DFT results

When a free-standing (100) slab of polar orthorhombic (Pca21) Hf0.5Zr0.5O2 with 6 cation layers (polar axis c, Hf and Zr in alternate planes, 1×2 cell, bare, doped with 1 Y for Hf and 1 interstitial H per 51 Å² cell, dopants in the middle layers) is calculated with one-shot HSE06 on r2SCAN+rVV10 orbitals and geometries (remark: not checked against measurements; the doped film is only metastable), the incorporation energy of Y from bixbyite Y2O3 and H2O, with monoclinic HfO2 as by-product is 0.338 eV per Y. We ran DFT (r2SCAN) on 3C-SiC (space group F-43m) doped with 1.5×10²¹ cm⁻³ Mn occupying 3.12% of the C sites (periodic array of neutral dopants, at the undoped r2SCAN lattice, site symmetry m, no spin-orbit coupling) (remark: not checked against measurements; another form is close in energy, and other methods may prefer it) and found that its EC(doped) − EC(undoped) with the host cores aligned is 0.250 eV, its retained spectral weight at the conduction band minimum (CBM) is 67 %, its CBM weight on Mn is 25 % and its conduction band edge spin splitting (minority minus majority) is -0.017 eV. When an O atom (bonded to 1 In and 2 Zn; 2.68 Å from the defect) at interstitial H (charge -1; as H on metal; nearest metals Zn at 1.8 Å, In at 2.0 Å, Zn at 2.6 Å, Ga at 2.8 Å and Ga at 2.9 Å) in amorphous multicomponent oxide with In, Ga and Zn cations in a mole ratio of 1:3:2 is calculated with DFT (r2SCAN) (remark: such values missed their lab check; a learned potential made the glass; usually not the lowest form at this charge), the nuclear quadrupole coupling constant C_Q of ¹⁷O is -3.97 MHz and the EFG asymmetry parameter η is 0.73. When the oxidative addition reaction CuCl + HBr → CuHBrCl in the gas phase is calculated with r2SCAN-D4//ωB97X-D3(BJ) (remark: the same calculation in ωB97M-V missed its lab check on transition metals' reaction enthalpies; a species has a lower, rearranged form; a species is a high-lying triplet, not what would really form), the enthalpy of reaction at 298 K is 96.4 kJ mol⁻¹. When the Al(111)/w-Al0.67Sc0.33N(0001)/Al(111) capacitor in short circuit (8 cation planes thick, ordered alloy with zigzag chains of the rarer cation, fcc Al strained to fit the film, abrupt single-domain model, polarized from bottom to top, with one N vacancy in the outermost layer at the top interface, one per 55 Å², neutral cell, planes counted from the interface that the polarization points away from) is calculated with r2SCAN+rVV10 (remark: not checked against measurements; an electrode reconstructed), the avg. cation Bader charge, cation plane no. 7 is 2.21 e and the avg. cation Bader charge, cation plane no. 8 is 1.71 e. When Al(N(CH3)2)3 adsorbed on Al-terminated RuAl(100) precovered with 1.9 acac per nm² (1.61 nm² cell, acac: acetylacetonate) is calculated with rev-vdW-DF2, the nearest-neighbour distance from adsorbate Al to surface Al is 2.56 Å, the shortest Al–Ru bond length between adsorbate and surface is 2.63 Å, the shortest N–Al bond length between adsorbate and surface is 2.04 Å, the maximum Al-N bond length within the adsorbate is 1.98 Å and the maximum C-N bond length within the adsorbate is 1.49 Å. When an O atom (bonded to 4 In at 2.18 to 2.26 Å) in amorphous multicomponent oxide with In, Ga and Zn cations in a mole ratio of 10:1:1 (defect-free, quenched sample 5) is calculated with DFT (r2SCAN) (remark: such values missed their lab check; a learned potential made the glass), the nuclear quadrupole coupling constant C_Q of ¹⁷O is 2.95 MHz and the EFG asymmetry parameter η is 0.33. When the Au_{Si} defect in zinc-blende SiGe (an ordered alloy, charge -1) is calculated with DFT (r2SCAN) (remark: the ground state's spin is unsure), the average Bader charge of 3 Ge atoms 2.4 Å from the defect center is -0.13 e, the q_Bader(Ge) for one atom 2.5 Å from the defect center is -0.08 e, the average Bader charge of 2 Si atoms 3.8 Å from the defect center is 0.34 e, the average Bader charge of 6 Si atoms 3.9 Å from the defect center is 0.34 e, the q_Bader(Si) for one atom 4.0 Å from the defect center is 0.40 e and the average Bader charge of 3 Si atoms 4.1 Å from the defect center is 0.40 e. When an O atom (bonded to 1 Ga and 2 Zn at 1.83 to 1.91 Å) in amorphous Ga-Zn oxide (Ga:Zn = 1:1) (defect-free, quenched sample 3) is calculated with DFT (r2SCAN) (remark: such values missed their lab check; a learned potential made the glass), the nuclear quadrupole coupling constant C_Q of ¹⁷O is 6.11 MHz and the EFG asymmetry parameter η is 0.54. We ran DD-PBE0 on HSE06 geometries on a nearest-neighbor B_{C}–Ge_{Si} pair in 4H-SiC (4H polytype, charge +1, spin 1, on the hexagonal site of Si and the quasi-cubic site of C, about C1 symmetry) (remark: such values missed their lab check; the ground state is unsure; not corrected for spin contamination; values under 150 MHz may be the supercell's) and found that its axial ZFS DSS from the spin-spin interaction alone is 2544 MHz and its magnitude of the spin-spin contribution to the fine-structure parameter E is 24 MHz. We ran PBEsol on r2SCAN geometries on the Zr_{Ru} defect in Ru2Al3 (I4/mmm, no. 139) (remark: not checked against measurements) and found that its solution energy of Zr relative to bulk Zr and bulk Ru is 1.39 eV. We ran r2SCAN ΔSCF on an O atom (neighbours In at 2.15 Å (which has 5 O), In at 2.17 Å (5 O), In at 2.27 Å (6 O), In at 2.38 Å (6 O); 2.65 Å from the defect) at an O vacancy (charge +2; the missing O was bonded to 4 In; nearest metals In at 2.2 Å, In at 2.4 Å, In at 2.5 Å, In at 2.8 Å and Zn at 3.3 Å) in amorphous In-Ga-Zn oxide (In:Ga:Zn = 3:1:1) (remark: not checked against measurements; a learned potential made the glass; includes a lasting rearrangement of the glass; without the cell's charged background, about 0.2 eV higher per unit of positive charge) and found that its O 1s chemical shift in binding energy, referenced to the average of all O sites in the defect-free film is 0.32 eV. When the Ca_{i} defect in cubic BAs (in the lowest form on its migration path) is calculated with hybrid DFT (HSE06) (remark: not checked against measurements), the isotropic elastic dipole in charge state +2 with the Fermi level at the VBM (positive for lattice expansion) is 26.0 eV. We ran PBEsol ΔSCF on r2SCAN+rVV10 geometries on a Zn atom (bonded to 2 Ge of the surface) of the adsorbed product of the step ZnEt* → Zn* + Et* (earlier: ZnEt2 dissociates at its bond to Et) on clean Ge(100)-p(2×2) surface with asymmetric dimers (coverage 0.78 per nm²) (remark: its lab check passed, but had no case like this; its calibration, in a metal, may not carry over; the product may have lower forms) and found that its Zn 2p3/2 binding energy (referenced to the vacuum level of the adsorbate-free surface, calibrated to one measured line) is 1026.78 eV. We ran ωB97M-V/SMD//B3LYP-D4 on the aqueous cleavage of the Si-Si bond of Si(SiH3)2F-SiH3 (a cluster model of silicon) by acid hydrolysis with H3O⁺ (3 further explicit waters, etchant at 1 mol/L, an alternative to the lowest path found, direct path with no adduct) (remark: this method missed its lab check; probably too high, as the hydronium must stay beside the bond) and found that its overall free-energy barrier ΔG‡ (25 °C, largest climb from the reactants or any earlier minimum) is 167.2 kJ mol⁻¹. When an O vacancy holding one H (charge 0; as H on metal; the missing O was bonded to 2 Ga and 1 Zn; nearest metals Ga at 1.6 Å, Ga at 1.9 Å, Zn at 2.3 Å, Ga at 3.0 Å and Ga at 3.3 Å) in amorphous Ga-Zn oxide (Ga:Zn = 5:1) is calculated with HSE06 on r2SCAN geometries (remark: not checked against measurements; a learned potential made the glass; this form is never the stable one in HSE06), the second-moment width √M2 of the full In, Ga and H ESR hyperfine envelope is 61.8 mT, the overall ESR hyperfine broadening from In, Ga and H nuclei (standard deviation σ, single dominant nucleus excluded) is 23.9 mT and the PR_spin (fraction of cell, ≈170 atoms) is 0.045. When interstitial Au in ceria (CeO2) (Fm-3m) (with the pure elements as reservoirs) is calculated with hybrid DFT (HSE06) (remark: a lower state may be missing; an unsure finite-size correction; not checked against measurements), the formation energy at the VBM for charge state +5 is -2.45 eV. We ran DFT (r2SCAN) on the Pt_{C} defect in diamond (C) (charge +2) (remark: such values missed their lab check; one k-point can split like atoms by about 0.3 eV) and found that its initial-state EB(defective) − EB(pristine) for C 1s, averaged over 4 atoms 1.9 Å from the defect center is 2.26 eV and its initial-state EB(defective) − EB(pristine) for C 1s, averaged over 11 atoms 2.6 Å from the defect center is 1.80 eV. We ran r2SCAN+rVV10 with PBEsol's Born charges and ε∞ on perovskite CaTiO3 with 1 La for Ca and 1 Li for Ca in 8 formula units (lowest arrangement found, stress-free, space group Pm, pseudocubic axes a ≤ b ≤ c, single domain at 0 K and fixed strain) (remark: this method missed its lab check; the perovskite cell's tilts and polarity may come from its cation order; the cell is polar, so this may be a frozen ferroelectric's response; r2SCAN+rVV10 overestimates undoped CaTiO3's permittivity) and found that its average static dielectric constant is 117, its εs along a is 141, its εb(0) is 157 and its εc(0) is 52.9. We ran r2SCAN+rVV10 on the band of the Si-N stretch of NH bonded to Mo and Si (mixed with the Mo-N stretch of NH bonded to Mo and Si; the lower in wavenumber of 2 such; one mode per cell) at the reacting site after the step N-H* + MoO2Cl2 → N-MoO2Cl* + HCl on Si(100)-(2×1) with 0.5 ML NH2 and 0.5 ML H (one of each on every dimer, NH2 all on one side of the row) (1.2 nm² cell) (remark: not checked against measurements; the product may have lower forms) and found that its IR intensity per cell with the field normal to the surface is 0.0 km/mol. When RuO4 adsorbed at a hydroxylated β-Ga2O3(010) surface with 5.8 singly coordinated and 5.8 bridging OH per nm² (coverage 0.73 per nm², intact) is calculated with r2SCAN+rVV10, the adsorption-induced deformation energy of the surface is 0.18 eV, the distortion energy of the adsorbate, E_dist,ads is 0.22 eV, the interaction energy of the deformed adsorbate and surface is -1.18 eV, the E_ads,nl (nonlocal dispersion part of the adsorption energy) is -0.34 eV, the adsorption ΔZPE is 0.03 eV and the highest normal-mode wavenumber of the adsorbate in the harmonic approximation is 977 cm⁻¹. When Bi substituting for Cu at the Σ9 (221)[1-10] symmetric tilt grain boundary in fcc Cu (one Bi atom per 0.39 nm² of boundary, pulled along its normal at 0 K with the lateral lattice held, 80-site bicrystal 5.1 Å across at its narrowest with boundaries 12 Å apart, strain counted from the clean bicrystal's length, tension positive) is calculated with DFT (PBEsol), the normal component of stress at 18% extension is 15.2 GPa. We ran r2SCAN-D4//rev-vdW-DF2 on Sc(C17H29)(C8H8)(s) (molecular crystal, space group P21/c, 4 formula units per primitive cell, hypothetical packing copied from the Y analogue) (remark: the same calculation in rev-vdW-DF2 missed its lab check on differences between like compounds) and found that its sublimation energy at 0 K without ZPE is 114.1 kJ mol⁻¹, its enthalpy of sublimation at 298 K, estimated as the static sublimation energy minus 2RT is 109.1 kJ mol⁻¹ and its D4 dispersion correction to the static sublimation energy is 84.1 kJ mol⁻¹. We ran r2SCAN+rVV10 on the reaction Al-O + CH3OH → Al-OCH3 + H-O of one molecule with one Al-O bond in LaAlO3 in non-crystalline form (at one 1.72 Å bond picked as typical, with the attacked Al bonded to 4 O, and the leaving O to 1 Al and 2 La at angles of 127° and 127° to the bond, before the molecule comes) (remark: a learned potential made the glass) and found that its net charge on the attacked Al by Bader partitioning is 2.47 e and its partial charge (Bader) on the leaving O is -1.54 e.